DFT results

The reaction H(surface) + HCl(g) → Cl(surface) + H2(g) on Si(100) 2×1 with both atoms of every dimer bearing one H, and Cl in place of 1.7 H per nm² (lateral cell area of 1.18 nm²) was studied in RPBE//r2SCAN+rVV10 (remark: r2SCAN+rVV10 missed its lab check on metals), where its mean reaction energy (from zero up to this coverage) equals -0.64 eV and its mean reaction energy (from 0.8 per nm² up to this coverage) equals -0.64 eV.
The reaction NH2(surface) + HCl(g) → Cl(surface) + NH3(g) on rearranged form of amorphous Si3N4 with NH2 and NH, after replacing 0.9 NH2 per nm² by Cl (1.16 nm² cell) was studied in RPBE//r2SCAN+rVV10 (remark: not checked against measurements; its edge-sharing tetrahedra may be unusually reactive; one patch of a glass that a learned potential made), where its mean reaction energy (from zero up to this coverage) equals -0.60 eV.